Simulation summary

GGA-PBEsol run on tetragonal FePt2Ta (No. 123), V_Ta⁰, 32-atom supercell finished: average outward movement of the atoms coordinating the defect site = -0.026 angstrom, maximum atomic displacement in the host lattice = 0.076 angstrom
r²SCAN run on hexagonal BaMg6Zn4 (No. 187), Mg_Zn⁰ (8-fold site), 33-atom supercell finished: average outward movement of the atoms coordinating the defect site = 0.116 angstrom, maximum atomic displacement in the host lattice = 0.136 angstrom
r²SCAN run on monoclinic B2Ba2ClO6Y (No. 11), V_Ba⁰ (11-fold site), 48-atom supercell finished: average outward movement of the atoms coordinating the defect site = 0.101 angstrom, maximum atomic displacement in the host lattice = 0.323 angstrom
r²SCAN run on rhombohedral PdRh2Sc4Zn (No. 166), Pd_Rh⁰, 32-atom supercell finished: average outward movement of the atoms coordinating the defect site = 0.026 angstrom, maximum atomic displacement in the host lattice = 0.032 angstrom
r²SCAN run on tetragonal Hf4N4Nb (No. 87), Nb_Hf⁰, 36-atom supercell finished: average outward movement of the atoms coordinating the defect site = 0.016 angstrom, maximum atomic displacement in the host lattice = 0.035 angstrom
r²SCAN run on rhombohedral LiO6ScTi2 (No. 146), Li_Sc⁰, 40-atom supercell finished: average outward movement of the atoms coordinating the defect site = 0.035 angstrom, maximum atomic displacement in the host lattice = 0.103 angstrom
r²SCAN run on tetragonal Co5Nb4Sb5 (No. 82), Co_Sb⁰ (9-fold site), 28-atom supercell finished: average outward movement of the atoms coordinating the defect site = -0.063 angstrom, maximum atomic displacement in the host lattice = 0.196 angstrom
r²SCAN run on KInW2O8 (P-3m1), neutral O vacancy (3-fold site), 36-atom cell finished: average outward movement of the atoms coordinating the defect site = -0.431 angstrom, maximum atomic displacement in the host lattice = 0.921 angstrom
r²SCAN run on tetragonal Ag7Cu (No. 139), V_Cu⁰, 32-atom supercell finished: average outward movement of the atoms coordinating the defect site = -0.001 angstrom, maximum atomic displacement in the host lattice = 0.015 angstrom
r²SCAN run on monoclinic GeMg2O6Si (No. 14), Si_Mg⁰, 40-atom supercell finished: average outward movement of the atoms coordinating the defect site = 0.086 angstrom, maximum atomic displacement in the host lattice = 0.278 angstrom
HSE run on rhombohedral CdSe2Te2Zn3 (No. 160), V_Se⁰ (next to 4 Zn), 32-atom supercell finished: average outward movement of the atoms coordinating the defect site = -0.013 angstrom, maximum atomic displacement in the host lattice = 0.795 angstrom
r²SCAN run on tetragonal GeSc4Se3 (No. 139), V_Se⁰ (site 2 of 2), 32-atom supercell finished: average outward movement of the atoms coordinating the defect site = 0.008 angstrom, maximum atomic displacement in the host lattice = 0.048 angstrom